Computed values

1. HCHO(ads) → CH2(ads) + O(ads) on Mo(110) at a F precoverage of 10.7 nm⁻², 1.12 nm² surface supercell: harmonic transition-state theory on RPBE//rev-vdW-DF2 (remark: the layer rearranges into a higher form than its reference, and a lower one may exist; the layer has a lower arrangement that the search missed) base-10 logarithm of the forward reaction rate constant in s⁻¹ at 200 °C 8.0, base-10 logarithm of the forward reaction rate constant in s⁻¹ at 300 °C 8.9, base-10 logarithm of the forward reaction rate constant in s⁻¹ at 400 °C 9.6, log10 of the site-normalized backward rate constant in s⁻¹ at unit coverages, 300 °C -3.1
2. reaction Ru(Me-amd)2(CO)2* → Ru(Me-amd)(CO)2* + Me-amd* on Al-terminated RuAl(100) precovered with 4.3 C2H5 per nm², 1.61 nm² cell, Me-amd: N,N'-dimethylacetamidinate: harmonic transition-state theory on optB88-vdW//rev-vdW-DF2 (remark: the same calculation in rev-vdW-DF2 missed its lab check on clean surfaces' barriers; the barrier may be too high, as the path starts above the reactants' lowest state; only an estimate, as no saddle converged; may be too fast, as any rise to the separated fragments isn't counted) base-10 logarithm of the forward reaction rate constant in s⁻¹ at 200 °C -9.2, base-10 logarithm of the forward reaction rate constant in s⁻¹ at 300 °C -6.0, base-10 logarithm of the forward reaction rate constant in s⁻¹ at 400 °C -3.8, log10 of the reactive sticking probability at 300 °C, assuming no blocking by the layer -15.5